First-principles data

We ran rev-vdW-DF2 on BH3 on Cl-precovered Ru(0001) (5.9 Cl/nm²) (supercell area of 1.02 nm²) and found that its net QTAIM charge on the adsorbate is -0.23 e, its change in work function due to adsorption is 0.11 eV and its highest unscaled harmonic adsorbate frequency ω_max is 2506 1/cm.
When hydroxylated monoclinic HfO2(-111) (2.3 terminal OH and 2.3 bridging OH per nm²) with adsorbed SF6 (intact molecule, surface coverage 0.76 nm^-2) is calculated with r2SCAN+rVV10, the net atoms-in-molecules (Bader) charge on the adsorbate is -0.03 e and the E_vac(after adsorption) − E_vac(before adsorption) is -0.18 eV.